formula; system; theory; remark; result
amorphous multicomponent oxide with In, Ga and Zn cations in a mole ratio of 1:1:4; "Zn atom (bonded to 4 O; 3.74 Å from the defect) at an O vacancy holding one H (charge -1; as H on metal; the missing O was bonded to 1 In, 1 Ga and 2 Zn; nearest metals Ga at 1.9 Å, Zn at 2.1 Å, In at 2.4 Å, Zn at 2.6 Å and In at 3.3 Å)"; LAK on r2SCAN geometries; "such values missed their lab check; a learned potential made the glass; it may ionize in a larger cell; metals trap two of the electrons, and in HSE06 such forms are almost never as stable as charge +1"; quadrupole coupling C_Q of ⁶⁷Zn 16.2 MHz
amorphous In-Ga-Zn oxide (In:Ga:Zn = 2:1:3); "Zn atom (bonded to 4 O; 2.22 Å from the defect) at interstitial H (charge +1; as a hydroxyl; nearest metals Zn at 2.2 Å, Zn at 2.4 Å, Zn at 2.4 Å, Zn at 2.5 Å and Zn at 3.2 Å)"; LAK on r2SCAN geometries; "such values missed their lab check; a learned potential made the glass; includes a lasting rearrangement of the glass"; quadrupole coupling C_Q of ⁶⁷Zn 33.3 MHz
amorphous In-Zn oxide (In:Zn = 1:5); "Zn atom (neighbours O at 1.85, 1.88 and 1.89 Å; nearest metal Zn at 2.88 Å; 2.35 Å from the defect) at an O vacancy (charge +2; the missing O was bonded to 1 In and 2 Zn; nearest metals In at 2.1 Å, Zn at 2.3 Å, Zn at 2.4 Å, Zn at 3.1 Å and Zn at 3.1 Å)"; HSE06 on r2SCAN geometries; "such values missed their lab check; a learned potential made the glass"; "quadrupole coupling C_Q of ⁶⁷Zn 59.4 MHz; field-gradient asymmetry η 0.21"
amorphous oxide of Ga and Zn in the atomic ratio 1:2; "Zn atom (bonded to 4 O; 3.37 Å from the defect) at an O vacancy (charge 0; the missing O was bonded to 1 Ga and 2 Zn; nearest metals Zn at 1.3 Å, Ga at 1.6 Å, Zn at 2.2 Å, Zn at 3.4 Å and Ga at 3.4 Å)"; r2SCAN; "such values missed their lab check; a learned potential made the glass"; "quadrupole coupling C_Q of ⁶⁷Zn -14.1 MHz; field-gradient asymmetry η 0.66"
amorphous oxide of In and Zn in the atomic ratio 1:2; Zn atom (bonded to 4 O at 1.96 to 2.05 Å), defect-free, quenched sample 5; HSE06 on r2SCAN geometries; "such values missed their lab check; a learned potential made the glass"; quadrupole coupling C_Q of ⁶⁷Zn -17.9 MHz
amorphous oxide of Ga and Zn in the atomic ratio 1:5; "Zn atom (bonded to 4 O; 3.95 Å from the defect) at an O vacancy holding two H (charge +2; as one H on metal and a hydroxyl; the missing O was bonded to 1 Ga and 3 Zn; nearest metals Ga at 1.7 Å, Zn at 2.1 Å, Zn at 2.1 Å, Zn at 2.3 Å and Zn at 3.4 Å)"; r2SCAN; "such values missed their lab check; a learned potential made the glass"; "quadrupole coupling C_Q of ⁶⁷Zn -20.8 MHz; field-gradient asymmetry η 0.62"
amorphous oxide of Ga and Zn in the atomic ratio 1:1; "Zn atom (bonded to 4 O; to 3 O without the defect; 2.55 Å from the defect) at interstitial H (charge -1; as a hydroxyl; nearest metals Zn at 2.4 Å, Zn at 2.4 Å, Zn at 2.5 Å, Zn at 2.6 Å and Ga at 2.7 Å)"; LAK on r2SCAN geometries; "such values missed their lab check; a learned potential made the glass; metals trap two of the electrons; includes a lasting rearrangement of the glass"; quadrupole coupling C_Q of ⁶⁷Zn -27.6 MHz
amorphous oxide of Ga and Zn in the atomic ratio 2:1; Zn atom (bonded to 4 O at 1.94 to 2.10 Å), defect-free, quenched sample 6; r2SCAN; "such values missed their lab check; a learned potential made the glass"; "quadrupole coupling C_Q of ⁶⁷Zn 20.8 MHz; field-gradient asymmetry η 0.82"
amorphous oxide of In and Zn in the atomic ratio 1:3; "Zn atom (bonded to 4 O; 3.76 Å from the defect) at interstitial H (charge +1; as a hydroxyl; nearest metals Zn at 2.2 Å, Zn at 2.3 Å, Zn at 2.5 Å, Zn at 2.7 Å and Zn at 2.7 Å)"; r2SCAN; "such values missed their lab check; a learned potential made the glass"; "quadrupole coupling C_Q of ⁶⁷Zn 18.1 MHz; field-gradient asymmetry η 0.37"
amorphous oxide of In and Zn in the atomic ratio 1:1; "Zn atom (bonded to 4 O; 3.32 Å from the defect) at an O vacancy holding one H (charge +1; as H on metal; the missing O was bonded to 3 In and 1 Zn; nearest metals Zn at 1.8 Å, In at 2.2 Å, In at 2.3 Å, In at 2.8 Å and In at 2.9 Å)"; HSE06 on r2SCAN geometries; "such values missed their lab check; a learned potential made the glass; the sign means little, as η is near 1"; quadrupole coupling C_Q of ⁶⁷Zn -17.9 MHz
amorphous multicomponent oxide with In, Ga and Zn cations in a mole ratio of 5:1:6; "Zn atom (bonded to 4 O; to 5 O without the defect; 2.26 Å from the defect) at interstitial H (charge -1; as a hydroxyl; nearest metals Zn at 2.3 Å, In at 2.5 Å, Ga at 2.8 Å, In at 3.0 Å and Zn at 3.2 Å)"; HSE06 on r2SCAN geometries; "such values missed their lab check; a learned potential made the glass; it may ionize in a larger cell; metals trap two of the electrons, and in HSE06 such forms are almost never as stable as charge +1; includes a lasting rearrangement of the glass"; quadrupole coupling C_Q of ⁶⁷Zn 26.0 MHz
amorphous multicomponent oxide with In, Ga and Zn cations in a mole ratio of 1:3:6; "Zn atom (with a share of the trapped electrons; neighbours O at 2.00, 2.04 and 2.09 Å; nearest metal Ga at 2.37 Å; 5.36 Å from the defect) at an O vacancy holding one H (charge -1; as H on metal; the missing O was bonded to 2 Ga and 2 Zn; nearest metals Zn at 1.8 Å, Zn at 2.2 Å, Ga at 2.7 Å, Ga at 3.1 Å and Ga at 3.4 Å)"; HSE06 on r2SCAN geometries; "such values missed their lab check; a learned potential made the glass; it may ionize in a larger cell; metals trap two of the electrons, and in HSE06 such forms are almost never as stable as charge +1"; "quadrupole coupling C_Q of ⁶⁷Zn 31.4 MHz; field-gradient asymmetry η 0.57"